{"compound": "Ca4Rh3Ir3Al2", "space_group": "P-6m2", "method": "DFT (r2SCAN)", "E_f [eV per atom]": -0.64}
{"compound": "SnBr2 (stannous bromide)", "space_group": "Pnma, no. 62", "method": "r2SCAN+rVV10", "E_f [eV per atom]": -0.81, "experimental value": "formation enthalpy = -266.1 kJ/mol (298 K)"}
{"compound": "NaYTc2O6", "space_group": "R3", "method": "DFT (r2SCAN)", "E_f [eV per atom]": -2.24}
{"compound": "La3SiBi2", "space_group": "C2/m, no. 12", "method": "DFT (r2SCAN)", "E_f [eV per atom]": -1.00}
{"compound": "BeFe2O4 (beryllium ferrite)", "space_group": "Pnma, no. 62", "method": "DFT (r2SCAN)", "E_f [eV per atom]": -2.00}
{"compound": "Ag2FeO3", "space_group": "C2/m, no. 12", "method": "r2SCAN+U", "E_f [eV per atom]": -0.81}
{"compound": "Ba2Be3O5", "space_group": "P321, no. 150", "method": "DFT (r2SCAN)", "E_f [eV per atom]": -2.91}
{"compound": "CrMoAs2O6", "space_group": "P-31c, no. 163", "method": "r2SCAN+rVV10", "E_f [eV per atom]": -1.71}
{"compound": "HfZrN3", "space_group": "C2/m, no. 12", "method": "DFT (r2SCAN)", "E_f [eV per atom]": -1.54}
{"compound": "Rb3GdF6", "space_group": "P21/c", "method": "DFT (r2SCAN)", "E_f [eV per atom]": -3.51}
{"compound": "Fe2Ni2SiP", "space_group": "P2_1/m, no. 11", "method": "DFT (r2SCAN)", "E_f [eV per atom]": -0.28}
{"compound": "Tl4SiS4", "space_group": "Cc, no. 9", "method": "HSEsol", "E_f [eV per atom]": -0.56}
{"compound": "CaPt2AuSi", "space_group": "P4/nmm, no. 129", "method": "DFT (r2SCAN)", "E_f [eV per atom]": -0.83}
{"compound": "hexagonal MnFeP", "space_group": "P-62m, no. 189", "method": "DFT (PBE)", "E_f [eV per atom]": -0.55}
{"compound": "HfO(OH)Cl", "space_group": "C2/m, no. 12", "method": "hybrid DFT (HSE06)", "E_f [eV per atom]": -2.45}
{"compound": "Ta4RuC3", "space_group": "R-3m, no. 166", "method": "DFT (r2SCAN)", "E_f [eV per atom]": -0.58}
{"compound": "double perovskite K2LiAlH6", "method": "DFT (PBE)", "E_f [eV per atom]": -0.27}
{"compound": "ordered Mg0.75Zn0.25S", "space_group": "P-43m, no. 215", "method": "DFT (r2SCAN)", "E_f [eV per atom]": -1.47}
{"compound": "Hf(SeO3)2 (hafnium selenite)", "space_group": "Pnnm, no. 58", "method": "DFT (r2SCAN)", "E_f [eV per atom]": -1.79}
{"compound": "HfOS", "space_group": "P63mc", "method": "r2SCAN+rVV10", "E_f [eV per atom]": -2.72}
{"compound": "vacancy-ordered double perovskite rubidium hexachloropalladate", "method": "HSEsol", "E_f [eV per atom]": -1.31}
{"compound": "(H3O)HS2O3Cl4", "space_group": "P2_1, no. 4", "method": "r2SCAN+D4", "E_f [eV per atom]": -0.84}
{"compound": "ScMnH4", "space_group": "P4/mmm, no. 123", "system": "spin polarisation off", "method": "DFT (r2SCAN)", "E_f [eV per atom]": -0.25}
{"compound": "RbGaO2", "space_group": "C2/c, no. 15", "method": "DFT (r2SCAN)", "E_f [eV per atom]": -1.87}